Compound	Symmetry	Case	Functional	Electronic density of states near the Fermi level (within about 0.2 eV) [states/eV per atom]
Pt2Pd3Cu(1 0 1) surface	P4/mmm	10.7 Å film	DFT (PBEsol)	1.562